With HISS+SOC, we obtain for CsRbCa2Sb2 [P4mm] a calculated smallest direct gap of 2.346 eV.

Calculations on Sr4Sb2O [I4mm] (+1% uniaxial strain along [001]) with DFT-HSE06 yield a calculated smallest direct gap of 1.666 eV.

Calculations on NaNbF6 [Fm-3m] with GW (G0W0@HSE06) yield a calculated smallest direct gap of 11.06 eV.

With DD-RSH-CAM, we obtain for Rb3LaI6 [C2/m] a calculated smallest direct gap of 6.080 eV.

Calculations on LuInSe2 [R3m] with r²SCAN0 yield a calculated smallest direct gap of 3.193 eV.

With DD-r²SCANH, we obtain for Ca4Po3Te [Pm-3m] a calculated smallest direct gap of 2.627 eV.

With SCAN, we obtain for wurtsalt ZnZrN2 [P3m1] (-1.5% biaxial strain in the (0001) plane) a calculated smallest direct gap of 2.916 eV.

Calculations on CsLaSe2 [P-3m1] (on the lattice of CsYSe2) with DFT-PBEsol yield a calculated smallest direct gap of 2.022 eV.